Calculated properties

At the HSE06 level, the rhombohedral Rh₂ZnSn₄ (101̄1) surface (R3̄m, No. 166) (thickness t = 3.7 Å) shows an electronic density of states near the Fermi level (within about 0.2 eV) of 0.544 states/eV per atom.